{"formula": "Hg4Cr2As3I3", "sg": "Pm", "case": "-1.5% biaxial strain in the (100) plane", "xc": "DFT-LDA", "density of states within about 0.4 eV of the Fermi energy [states/eV per atom]": 0.250, "degree of spin polarisation around EF [%]": 72.69, "largest local magnetic moment (spin contribution) [Bohr magnetons]": 4.254}
{"formula": "Hf2Ti3VN6", "sg": "Cm", "case": "+1.5% uniaxial strain along [001], other dimensions held", "xc": "GGA-PBE", "density of states within about 0.4 eV of the Fermi energy [states/eV per atom]": 0.406}
{"formula": "Ba3ZrNb2O9", "sg": "P4/mmm", "xc": "r²SCAN", "density of states within about 0.4 eV of the Fermi energy [states/eV per atom]": 0.182}
{"formula": "TiTaSi2", "sg": "Pm", "case": "at 5 GPa", "xc": "r²SCAN", "density of states within about 0.4 eV of the Fermi energy [states/eV per atom]": 0.481}
{"formula": "TaNbN2", "sg": "Pmm2", "case": "Pmm2 order with 33% unlike pairs", "xc": "GGA-PBE", "density of states within about 0.4 eV of the Fermi energy [states/eV per atom]": 0.087, "E_rel (reference: Pmm2 ordering, 17% unlike pairs) [meV per atom]": -1.139}
{"formula": "Sn2Re2S7Se", "sg": "P3m1", "xc": "vdW-DF-C09", "density of states within about 0.4 eV of the Fermi energy [states/eV per atom]": 0.351}
{"formula": "MoW3Te8", "sg": "Pm", "xc": "DFT-LDA", "density of states within about 0.4 eV of the Fermi energy [states/eV per atom]": 0.319}
{"formula": "Zr6C5N", "sg": "C2/m", "xc": "r²SCAN", "density of states within about 0.4 eV of the Fermi energy [states/eV per atom]": 0.154}